| Crystal | Symmetry | Method | Calculated band gap with SOC [eV] |
|---|---|---|---|
| LaMgSn$_{2}$ | P4/mmm | r2SCAN | 0.00 |